Calculated properties

According to TM, CeSeF in P4/nmm has a magnetic moment of 0.33 μB per atom.